At the HSE06 level, the C_O–Sr_Hf center in o-HfO2 (Pca21) (in its lowest form at each charge) (remark: not checked against measurements) shows a defect relaxation volume in charge state +1 at EF = E_VBM of 15.8 Å3 and a V_rel (q = +1, EF = CBM) of 17.2 Å3. According to r2SCAN, an O atom (bonded to 3 Ga and 1 Zn at 1.95 to 2.02 Å) in amorphous In-Ga-Zn-O (In:Ga:Zn = 1:4:1) (defect-free, quenched sample 6) (remark: such values missed their lab check; a learned potential made the glass) has a nuclear quadrupole coupling constant C_Q of ¹⁷O of -1.96 MHz and a η (EFG) of 0.81. According to r2SCAN+rVV10 with HSE06 band edges, Al_i in alpha-GeTe (R3m) (remark: a lower state may be missing; the guest may have taken a host atom's site; this method missed its lab check) has a lowest stable net charge of -1 e. According to HSE06, Te_O in monoclinic ZrO2 (charge +1, spin 1/2, on the O site with 3 Zr at a mean 2.09 Å, about C1 symmetry, nucleus: O with 3 Zr at 2.05 to 2.18 Å, 3.24 Å from the atom with the most spin) (remark: this charge is never the stable one) has a ¹⁷O HFC principal value Aii (lowest in magnitude) of -2.98 MHz, an intermediate-magnitude principal value of the ¹⁷O hyperfine tensor of -3.22 MHz, a principal component of A(¹⁷O) with the largest absolute value of -11.0 MHz and a core spin-polarisation contribution to A_iso(¹⁷O) of 1.92 MHz. According to HISS, a vacant O site near the interface of SiO2 on the (110) surface of Si0.75Ge0.25 strained to Si (4.3 Å into the amorphous SiO2 from interface 1, at a site bonded to 2 Si) (remark: one site in one model; the same calculation in HSE06 missed its lab check) has a U_eff (q = +1) of -2.11 eV. At the HSE06 level, Sc_B in c-BAs (net spin 1 μB at charge +1 and 0 μB at charge 0) (remark: it has rearranged away from the named sites) shows a configuration-coordinate difference ΔQ between the q = +1 and q = 0 equilibrium geometries of 5.02 amu^½ Å and a peak atomic displacement for the +1/0 charge-state pair of 0.56 Å. At the r2SCAN+rVV10//rev-vdW-DF2 level, the reaction Rh(CH2CHCHCH2)(Cp)* → Rh(Cp)* + CH2CHCHCH2* on Rh(211) precovered with 11.2 H per nm² (1.78 nm² cell) (remark: the same calculation in rev-vdW-DF2 missed its lab check on clean surfaces' barriers; the slab's lower magnetic state isn't used; it binds differently on the clean surface) shows a difference in gas-referenced transition-state energy between the covered and clean surfaces (covered − clean) of 0.89 eV. At the r2SCAN+rVV10 level, initially bare 4H-SiC(11-20), after adsorbing 7.5 H per nm² (1.07 nm² cell) (remark: this method missed its lab check on level shifts) shows a vacuum level offset between the modified and unmodified surfaces (modified minus unmodified), referenced to the bulk-like region of the slab of -0.56 eV. At the ωB97M-V//r2SCAN+rVV10 level, the reaction Mg(acnac)2* → Mg vacancy + Mg(acnac)2(g) (acnac = 4-iminopent-2-en-2-olate) at a top Mg atom (originally bonded to 5 F) on MgF2(110) facet (1.58 nm² cell) (remark: not checked against measurements; a state may be metastable) shows a desorption energy (E_des) of the etch product of 4.17 eV. According to DD-PBE0 on HSE06 geometries, Ru_Ti in rutile TiO2 (charge +2, spin 1, about C2 symmetry, nucleus: O with 2 Ti at 1.93 Å and 1 Ru at 2.07 Å, 2.07 Å from the atom with the most spin) has a ¹⁷O A_iso of 0.50 MHz, a ¹⁷O dipolar hyperfine coupling T (A∥ = a_iso + 2T) of -1.37 MHz, a nuclear quadrupole coupling constant of ¹⁷O of -3.59 MHz and a local spin population from Voronoi analysis of 0.017 electrons. At the LAK + Landauer transport level, Cu substituting for Sc at the Σ3 (112)[1-10] symmetric tilt grain boundary in L12 Al3Sc (0.61 solute atoms per nm²) (remark: the same calculation in r2SCAN missed its lab check on pure metals' clean boundaries; may not be converged) shows an added area-specific resistance vs. the undoped boundary of 0.030 fΩ m², a specific resistance of 1.81 fΩ m², an average reflection probability R of 50.4 % and a Landauer conductance per unit area of 0.2786 ×10¹⁵ S/m². At the PBEsol ΔSCF on HSE06 geometries level, a Si atom (bonded to 4 O at 1.60 to 1.62 Å; bonded to the added O; 0.3 Å into the Si from the interface) at interstitial O (charge 0; 0.1 Å into the Si from the interface) in a stack of SiO2 on (001)-oriented Si with 1.5% compressive biaxial strain applied (remark: atoms' shifts narrowly missed their lab check; one small model of the interface; the frozen core made Si's shifts 12% too large in test molecules) shows a change in the same atom's Si 2p binding energy on introducing the defect of 0.87 eV, an initial-state Si 2p binding energy shift relative to the same atom in the defect-free structure of 0.35 eV and a final-state contribution to the Si 2p core-level shift relative to the same atom without the defect of 0.52 eV. According to HSE06 on r2SCAN geometries, an O atom (bonded to 3 In and 1 Ga at 1.91 to 2.43 Å) in In-Ga-O in the amorphous phase (In:Ga at. ratio 2:1) (defect-free, quenched sample 8) (remark: such values missed their lab check; a learned potential made the glass) has a nuclear quadrupole coupling constant C_Q of ¹⁷O of 4.10 MHz. At the HSE06 level, an O vacancy with 2 N in place of 2 O beside it near the interface of amorphous La2O3 on amorphous SiO2 (0.5 Å into the amorphous La2O3 from interface 1) (remark: one site in one model) shows a net spin magnetic moment in charge state +1 of 1 Bohr magnetons and a largest local magnetic moment by Hirshfeld analysis, on O, charge state +1 of 0.47 Bohr magnetons. According to HSE06 (partly with r2SCAN force constants) + T-matrix and Boltzmann transport, Co_In in bixbyite In2O3 (S6-symmetric In site, charge +1, 1 unpaired electron, no free-carrier scattering) (remark: the same calculation in r2SCAN missed its lab check on dopants that give free carriers; the defect's scattering is probably a little low; leaves out scattering by the defect's spin or reorientation; the change in the bonds probably reaches beyond the atoms calculated) has a lattice contribution to the thermal conductivity at 300 K with 1 × 10¹⁷ defects per cm³ of 12.8 W/mK, a phonon thermal conductivity at 300 K and a defect density of 1 × 10¹⁸ cm⁻³ of 12.7 W/mK, a lattice heat conductivity for 1 × 10¹⁹ defects per cubic centimeter at 300 K of 12.7 W/mK, a κL at 300 K with 1 × 10²⁰ defects/cm³ of 12.0 W/mK and a κL at 300 K with 1 × 10²¹ defects/cm³ of 9.10 W/mK. At the rev-vdW-DF2 level, the reaction Ru(Me-amd)2(CO)2* → Ru(Me-amd)2(CO)* + CO* on Ru(10-15) precovered with 5.9 CO per nm² (1.69 nm² cell, Me-amd: N,N'-dimethylacetamidinate) (remark: this method missed its lab check on clean surfaces' barriers; the saddle has no imaginary mode on a rigid slab) shows an activation energy (Ea) relative to the adsorbed reactant state of 0.50 eV and a difference in gas-referenced transition-state energy between the covered and clean surfaces (covered − clean) of 0.53 eV. At the r2SCAN+rVV10//rev-vdW-DF2 level, the reaction CoCp(CO)2(g) + 4 SiH3Cl(g) → CoSi2(s) + CpH(g) + 2 SiCl2(g) + 2 CO(g) + 11/2 H2(g) (remark: this method missed its lab check, putting depositions too far uphill) shows an electronic energy of reaction of 3.39 eV, a reaction free energy at 200 °C with each gas at 1 bar of -0.18 eV, a reaction free energy at 300 °C with each gas at 1 bar of -0.85 eV and a reaction free energy at 400 °C with each gas at 1 bar of -1.53 eV. According to rev-vdW-DF2//r2SCAN+rVV10, the reaction Hf(CH3CN)* + CH3CN(g) → Hf(CH3CN)2* at a top Hf atom (originally bonded to 6 F; already out on the surface, 6.3 Å from its lattice site) on fluorine-terminated m-HfO2(-111) with a F surface density of 18.3 nm⁻² (in a rebuilt form of the surface, 1.31 nm² cell) (remark: not checked against measurements; the surface has many rebuilt forms, and lower ones may exist; the surface is metastable, as it has a lower form) has a ligand uptake energy (negative = exothermic) of -1.53 eV. According to r2SCAN on HSE06 geometries, Hg on Al's site in α-Al2O3 (R-3c) (charge +2, spin 1/2, about C1 symmetry) has a total spin-up minus spin-down population of the Al atoms of -0.01 electrons, a total spin-up minus spin-down population of the Hg atoms of 0.18 electrons and a total spin-up minus spin-down population of the O atoms of 0.83 electrons. According to PBEsol, Hf-alloyed SrZrO3 perovskite with 4 Hf on the Zr sublattice per 8 formula units (one quasi-random cell, stress-free, space group P-1, pseudocubic axes a ≤ b ≤ c) (remark: the same calculation in r2SCAN+rVV10 missed its lab check) has a soft-mode frequency along the a axis of 128 cm^-1, a b-axis soft-mode frequency of 195 cm^-1, a soft-mode frequency along the c axis of 139 cm^-1, a fraction of the a-axis ionic permittivity due to the soft mode of 0.10, a proportion of the ionic dielectric response along b arising from the soft phonon of 0.13 and a fractional soft-mode contribution to ε_ion along c of 0.12. At the HSE06 level, La on Hf's site next to N on O's site in HfSiO4 (I41/amd) (in its lowest form at each charge) (remark: not checked against measurements) shows a relaxation volume in charge state 0 of 20.1 Å3. According to HSE06 on r2SCAN geometries, interstitial As at the Lomer edge dislocation in Si (Fd-3m) (Burgers vector 1/2⟨110⟩, line along ⟨110⟩, glide plane (001), core structure: 5/7 ring, one defect per 15.4 Å of line) (remark: the same calculation in r2SCAN missed its lab check; the crystal between the cell's cores is strongly sheared) has a defect–dislocation binding energy at EF = EV + 0.23 eV, positive for attraction of 2.60 eV and a defect–dislocation binding energy at EF = EV + 0.93 eV, positive for attraction of 3.33 eV. According to binary-encounter-Bethe (BEB) theory on G0W0 levels//ωB97X-D3(BJ), gaseous Al(NMe2)3 (name: tris(dimethylamido)aluminium) (remark: not checked against measurements) has a total electron impact ionisation cross-section at 70 eV of 29.3 Å², a total electron impact ionisation cross-section at 100 eV of 28.3 Å², a total electron impact ionisation cross-section at 200 eV of 22.2 Å², a total electron impact ionisation cross-section at 500 eV of 12.9 Å² and a total electron impact ionisation cross-section at 1000 eV of 7.79 Å². According to harmonic transition-state theory on RPBE//rev-vdW-DF2, *HfI3 → *HfI2 + *I on the Hf/N-terminated HfN(100) facet has a log10 k_fwd (s⁻¹) at 200 °C of 10.0, a log10 k_fwd (s⁻¹) at 300 °C of 10.4, a log10 k_fwd (s⁻¹) at 400 °C of 10.7 and a 300 °C reverse rate constant per site at unit coverages, log10(k/s⁻¹) of 7.8. At the DD-PBE0 level, F on O's site in amorphous In-Ga-Zn oxide (In:Ga:Zn = 2:3:1) (at an O site originally bonded to Ga at 1.86 Å, Ga at 1.87 Å, In at 2.30 Å) (remark: a learned potential made the glass; not checked against measurements; one site in one model; includes a lasting rearrangement of the glass) shows a Fermi level, counted upwards from the conduction band minimum, at which the ion takes two electrons and parts into a neutral O vacancy and a distant ion (charge +1) of 0.21 eV. At the HSE06 on r2SCAN geometries level, an O atom (bonded to 1 Ga and 2 Zn at 1.80 to 1.98 Å) in amorphous In-Ga-Zn oxide (In:Ga:Zn = 1:3:2) (defect-free, quenched sample 8) (remark: such values missed their lab check; a learned potential made the glass) shows a nuclear quadrupole coupling constant C_Q of ¹⁷O of 4.65 MHz. At the PBEsol level, the band of the antisymmetric C-H stretch of CH3 bonded to Ir (2 modes per cell) at the reacting site after the step GaMe3 → GaMe2* + Me* on clean Ir(111) surface (1.0 nm² cell) (remark: not checked against measurements; the product may have lower forms) shows an IR band intensity per simulation cell (electric field along the surface normal) of 0.0 km/mol. According to HSE06, an As vacancy near the interface of pseudomorphic Al0.25Ga0.75As on GaAs(001) (2.1 Å into the Al0.25Ga0.75As from interface 1, at a site bonded to 1 Al + 3 Ga) (remark: one site in one model) has a net spin magnetic moment in charge state +2 of 1 Bohr magnetons, a shortest distance between neighboring atoms across the vacancy, Al-Ga, charge state +2 of 4.26 Å and a largest local magnetic moment by Hirshfeld analysis, on Al, charge state +2 of 0.30 Bohr magnetons. According to TASK, a near-interface V_Si in the pseudomorphic Si/Si0.75Ge0.25(001) heterostructure (2.0 Å into the Si from interface 1, at a site bonded to 4 Si) (remark: one site in one model; a nearby site is lower; a lower state of another sort isn't counted; the same calculation in HSE06 missed its lab check) has a U_eff (q = +1) of 0.07 eV, a U_eff (q = 0) of 0.67 eV and a U_eff (q = -1) of 0.15 eV. At the spin-polarized r2SCAN+rVV10 on geometries relaxed without spin level, an MFM capacitor at V = 0 (film: Pca21 Hf0.5Zr0.5O2 (001), both electrodes: TiN (111) with Ti termination) (8 cation planes thick, ordered alloy, rock-salt TiN strained to fit the film, single domain, polarization counted from cubic fluorite, with Sn in place of all the outermost cations at its top interface) (remark: not checked against measurements; an interface reacted) shows an areal energy difference ΔE/A (polarised up minus polarised down) of -1.11 J/m². According to HSE06 ΔSCF on r2SCAN geometries, B on Mg's site next to Ti on Mg's site in MgO (Fm-3m) (charge +3, atom: O with 1 Ti at 1.92 Å and 4 Mg at 2.07 to 2.20 Å, 1.9 Å from the defect) (remark: such values missed their lab check) has an EB(O 1s) − EB(O 1s, perfect crystal) of 1.34 eV. According to r2SCAN, a Ga atom (bonded to 5 O; 3.46 Å from the defect) at an O vacancy with one H 3.2 Å away (charge -1; as H on metal; the missing O was bonded to 4 In; the metals nearest to the vacant site are In at 1.8 Å, In at 1.8 Å, In at 2.4 Å, In at 3.8 Å and In at 3.8 Å) in In-Ga-O in the amorphous phase (In:Ga at. ratio 3:1) (remark: not checked against measurements; a learned potential made the glass; metals trap two of the electrons, and in HSE06 such forms are almost never as stable as charge +1; without the cell's charged background, about 0.2 eV higher per unit of positive charge; with the core hole its sign may differ) has an initial-state ΔBE(Ga 1s) vs. the Ga mean in the defect-free film of 0.08 eV and an initial-state Ga 1s core-level binding energy shift relative to the same atom in the defect-free structure of -0.10 eV.